{"compound": "orthorhombic ZnK2Si2O6", "space_group": "C222_1", "system": "S substituting for O (site 4 of 4), on 1 of 24 sublattice sites", "method": "HSE", "calculated widest gap in the density of states around E_F [eV]": 5.159, "calculated gap between the highest occupied and lowest unoccupied levels [eV]": 5.159}
{"compound": "(110)-oriented cubic CuRhYLa surface", "space_group": "F-43m", "system": "12.3 Å thick", "method": "GGA-PBEsol", "surface energy γ [J/m²]": 0.97}
{"compound": "rhombohedral B7N5P2", "space_group": "R3m", "method": "DFT-LDA", "DOS near E_F (about ±0.4 eV) [states/eV per atom]": 0.071}
{"compound": "triclinic BiSe2", "space_group": "P-1", "method": "HSE06+D3", "remark": "doubtful", "average volume per atom [Å3/atom]": 29.6}
{"compound": "(010)-oriented monoclinic ZnCdMg2S4 surface", "space_group": "Cm", "system": "4.0 Å thick", "method": "DFT-LDA", "ionization potential [eV]": 6.72}
{"compound": "LaOAt", "system": "two-dimensional (2D) nanosheet", "method": "r²SCAN", "ionization potential [eV]": 6.26}
{"compound": "monoclinic Al9MoNbTa", "space_group": "Cm", "method": "MS-B86bl", "DOS near E_F (about ±0.4 eV) [states/eV per atom]": 0.234, "spin polarization near E_F [%]": 15.46, "maximum spin magnetic moment on a single atom [Bohr magnetons]": 0.448}
{"compound": "orthorhombic CoLaGe2", "space_group": "Cmcm", "method": "HISS", "calculated band-gap energy [eV]": 0.00}
{"compound": "CuAuO2", "space_group": "P63/mmc", "method": "r²SCAN", "magnetization M [Bohr magnetons per atom]": 0.42}
{"compound": "monoclinic GaIn2Te3", "space_group": "C2/m", "method": "MACE-MPA-0 (machine-learned potential)", "average volume per atom [Å3/atom]": 29.4}
{"compound": "(001)-oriented tetragonal CrHf2N3 surface", "space_group": "I4/mmm", "system": "13.1 Å thick", "method": "GGA-PBEsol", "DOS near E_F (about ±0.2 eV) [states/eV per atom]": 0.353, "spin polarization near E_F [%]": 7.34, "maximum spin magnetic moment on a single atom [Bohr magnetons]": 2.333}
{"compound": "Ag9Ga2Sn", "space_group": "P4/mmm", "system": "Pd substituting for Ag (site 2 of 4), 1 in 18", "method": "TM", "remark": "doubtful: the cell isn't fully relaxed", "DOS near E_F (about ±0.4 eV) [states/eV per atom]": 0.338}